Mo4NbW5 (P4/mmm, no. 123) by r2SCAN meta-GGA → volume per atom 16.0 Å^3/atom